Simulation summary

ScPdAgZn in F-43m by mBEEF -> average volume per atom 17 Å3/atom
Hf₂TaSe₄Te₂ in P3m1, -1% strain applied along the [1-100] axis by r²SCAN+D3(BJ)-ATM -> density of electronic states g(E) within roughly 0.2 eV on either side of the Fermi level 0.348 states/eV per atom, elastic strain energy 0.811 meV per atom, uniaxial normal stress (compression negative) -0.989 GPa
PbZnSe2 in Pmn21 by HSE06 -> m_e* 0.45 m_e
Mg₂HgZn₂O₅ in R3m, pressurized to 6 GPa by r²SCAN -> average volume per atom 12 Å3/atom
BaSrHf₃O₈ in Cm by MACE-MPA-0 (machine-learned potential) -> wavenumber of the lowest-lying optical phonon at the Brillouin zone centre (negative if imaginary) 79.93 cm⁻¹
RuB in P63/mmc by GGA-PBEsol -> basal-plane ρλ 8.771 10⁻¹⁶ Ω m², product of resistivity and electron mean free path along the c direction 3.723 10⁻¹⁶ Ω m²
LaAuZn in P-6m2 by HSE06 -> average volume per atom 23 Å3/atom
Ti₃Zr in P-6m2 by LDA -> average volume per atom 17 Å3/atom
IrCu₂Al₄ in Cmmm by HSE06 (remark: doubtful: it includes the strain energy of another functional's geometry) -> E_form -0.6 eV per atom
Cd₄Zn₂Se₅Te in P3m1 by PET-OMat-S (machine-learned potential) -> bulk modulus B 44 GPa
IrPt5 in C2/m by PET-MAD-S 1.6 (machine-learned potential) (remark: without LO-TO splitting) -> highest phonon wavenumber at q = 0 (without LO–TO splitting) 189 cm⁻¹
delafossite YCuO₂ in R-3m by GW (G0W0 from r²SCAN) -> computed band gap 3.7 eV; vs experiment: YCuO2 (phase not stated): optical gap 3.5 eV